First-principles data

* Ge2 P2 Te1 (#164), free-standing 2D crystal, layer number N = 1: LDA cleavage energy 0.51 J/m²
* Mg3 S1 Se1 Te1 (#44), As incorporated on the S sublattice, site fraction 1/5: MACE-MPA-0 (machine-learned potential) substitution energy 2.09 eV
* Ag2 Ni1 Sn1(1 0 0) slab (#31), slab thickness = 4.6 Å: r2SCAN density of states within about 0.2 eV of the Fermi level 0.532 states/eV per atom
* Ga5AlP3As3 (Pm), neutral P vacancy (site 1 of 3), 24-atom cell: r2SCAN (remark: doubtful: the moment doesn't fit the electron count, so bands are partly filled on this k-mesh) net spin moment of the cell 0.862 μB, largest spin moment on one atom 0.092 μB
* Mg1 O2 Zn1(11-20) slab (#166), slab thickness = 7.5 Å: MACE-MPA-0+D3(BJ) (machine-learned potential) surface energy 2.20 J/m²
* Hf2ZrTiO8 (I-4), neutral Hf vacancy (4-fold site), 24-atom cell, from the pure elements: PET-OMat-S (machine-learned potential) defect formation energy 16.14 eV
* C4 Ge1 Si5 (#8), neutral missing C atom (site 2 of 2), 30-site supercell, all Δμ = 0 relative to the elemental phases: PET-OMat-S (machine-learned potential) defect formation energy 3.32 eV
* F1 N1 Zr1(1 1 0) slab (#216), slab thickness = 5.5 Å: PBEsol mean distance to the nearest neighbour 2.167 Å, distance between the film's outermost nuclei 4.751 Å, shortest distance between two atoms 2.114 Å
* Nowotny–Juza LiCdAs(1 1 0) slab, slab thickness = 8.9 Å: r2SCAN electron affinity 3.57 eV
* L10 CuPd (#123): MEAM (force field) (remark: doubtful: the cell and its end members may not have kept one structure) energy of mixing from Pd and Cu in the Fm-3m structure -162.0 meV/atom
* Ge7 Si1 (#35), neutral Si self-interstitial, -1% biaxial (110) strain, 32-atom supercell, Si-rich conditions: LDA (remark: doubtful: it includes the strain energy of another functional's geometry) defect formation energy 3.58 eV
* Al1 In2 N3 (#156), C incorporated on the N sublattice (site 1 of 6), 5.56% C substitution: PBE largest spin moment on one atom 0.140 μB
* C5 Hf2 Nb1 Ti2 (#160), B incorporated on the C sublattice (site 2 of 5), 20% B substitution: r2SCAN (remark: doubtful) density of states within about 0.4 eV of the Fermi level 0.258 states/eV per atom
* Ni1 Pd1 Si2 (#11): LDA density of states within about 0.4 eV of the Fermi level 0.321 states/eV per atom
* Ge1 Si4(1 0 0) slab (#12), H-terminated 16.9 Å slab: PBE surface energy relative to the bulk and H2 molecules 0.271 J/m²
* Cd1 Mg1 O3 Zn1 (#8): PBEsol bulk modulus 121 GPa